Computed values

1. interstitial H near the interface of GeO2 on Ge(110), 5.6 Å into the amorphous GeO2 from interface 2, bonded to 1 O at charge +1, bonded to 1 O at charge -1: r2SCAN meta-GGA (remark: one site in one model; one charge is only metastable; its rebonding leaves an atom further out short of a bond; the H stays a proton, with its electrons on the stack's own atoms; the same calculation in HSE06 missed its lab check) thermodynamic transition level ε(+1/0) relative to the Ge valence band maximum 0.50 eV, thermodynamic transition level ε(+1/-1) relative to the Ge valence band maximum 0.52 eV, thermodynamic transition level ε(0/-1) relative to the Ge valence band maximum 0.54 eV